Calculated properties

Calculations on the (011) surface of Nb2V4O9 in P1 with r2SCAN meta-GGA yield a surface energy of 1.39 J/m2. Calculations on Ni₆MoO₈ in Fm3̄m with r²SCAN+U yield a volume of 10.0 Å³/atom. With r2SCAN meta-GGA, we obtain for BaWCu₂ in Pmma a density of 8.28 g/cm³, an energy above competing phases of 102 meV/atom, a cohesive energy of 4.37 eV/atom and a states at Fermi level of 0.48 per eV per atom. Calculations on Zn₂S₃ in I4₁/amd with r²SCAN+rVV10 yield a volume of 20.9 Å³/atom.